aqueous Si(CH3)3-H, before any attack on the bond shown by the dash / ωB97M-V/SMD//B3LYP-D4 / Wiberg bond order between the central Si and the leaving H 0.91 / IAO-derived charge of the silicon center 1.24 e / net atomic charge of the leaving H from IAO population analysis -0.20 e / HOMO level -10.604 eV / orbital energy of the possibly diffuse LUMO 1.305 eV
intermediate in the aqueous oxidation of the Si-H bond of Si(OSiH3)3-H (a cluster model of silicon's native oxide) by H2SO5, 3 further explicit waters, etchant at 1 mol/L, its parts already together, multistep oxidation; at this point: adduct / ωB97M-V/SMD//B3LYP-D4 / Wiberg bond order between the central Si and the leaving H 0.84 / IAO-derived charge of the silicon center 1.63 e / net atomic charge of the leaving H from IAO population analysis -0.20 e
first transition state in the aqueous oxidation of the Si-H bond of SiH3-H by H2O2 with NH3, 3 further explicit waters, etchant at 1 mol/L, its parts already together, multistep oxidation; at this point: Si-O forms / ωB97M-V/SMD//B3LYP-D4 / Wiberg bond order between the central Si and the leaving H 0.93 / IAO-derived charge of the silicon center 0.61 e / net atomic charge of the leaving H from IAO population analysis -0.17 e / Wiberg index of the developing Si···O bond 0.16
the first intermediate in the aqueous oxidation of the Si-H bond of SiH(GeH3)(OH)-H (a cluster model of SiGe) by peracetic acid, 3 further explicit waters, etchant at 1 mol/L, multistep oxidation; at this point: adduct / ωB97M-V/SMD//B3LYP-D4 / Wiberg bond order between the central Si and the leaving H 0.90 / IAO-derived charge of the silicon center 0.93 e / net atomic charge of the leaving H from IAO population analysis -0.20 e
first intermediate in the aqueous cleavage of the Si-H bond of SiH(GeH3)(OH)-H (a cluster model of SiGe) by OH⁻, 3 further explicit waters, etchant at 1 mol/L, associative path; at this point: adduct / ωB97M-V/SMD//B3LYP-D4 / Wiberg bond order between the central Si and the leaving H 0.85 / IAO-derived charge of the silicon center 1.12 e / net atomic charge of the leaving H from IAO population analysis -0.22 e
the first transition state in the aqueous cleavage of the Si-H bond of SiH(NH2)2-H (a cluster model of hydrogen-rich nitride or polysilazane) by F⁻, 3 further explicit waters, etchant at 1 mol/L, associative path; at this point: Si-O forms and 2 H transfers / ωB97M-V/SMD//B3LYP-D4 / Wiberg bond order between the central Si and the leaving H 0.84 / IAO-derived charge of the silicon center 1.26 e / net atomic charge of the leaving H from IAO population analysis -0.25 e / Wiberg index of the developing Si···O bond 0.40
second transition state in the aqueous cleavage of the Si-H bond of Si(GeH3)3-H (a cluster model of SiGe) by OH⁻ with N(CH3)4⁺, 3 further explicit waters, etchant at 1 mol/L, its parts already together, associative path; at this point: Si-H breaks and H transfer / ωB97M-V/SMD//B3LYP-D4 / Wiberg bond order between the central Si and the leaving H 0.14 / IAO-derived charge of the silicon center 0.56 e / net atomic charge of the leaving H from IAO population analysis -0.28 e
the first transition state in the aqueous oxidation of the Si-H bond of Si(SiH3)F2-H (a cluster model of silicon) by H2O2 with HCl, 3 further explicit waters, etchant at 1 mol/L, its parts already together, multistep oxidation; at this point: Si-O forms and H transfer / ωB97M-V/SMD//B3LYP-D4 / Wiberg bond order between the central Si and the leaving H 0.85 / IAO-derived charge of the silicon center 1.30 e / net atomic charge of the leaving H from IAO population analysis -0.20 e / Wiberg index of the developing Si···O bond 0.37
the second transition state in the aqueous cleavage of the Si-H bond of Si(OH)3-H by acid hydrolysis with H3O⁺, 3 further explicit waters, etchant at 1 mol/L, associative path; at this point: H transfer / ωB97M-V/SMD//B3LYP-D4 (remark: a structure keeps a stray imaginary mode) / Wiberg bond order between the central Si and the leaving H 0.83 / IAO-derived charge of the silicon center 1.65 e / net atomic charge of the leaving H from IAO population analysis -0.23 e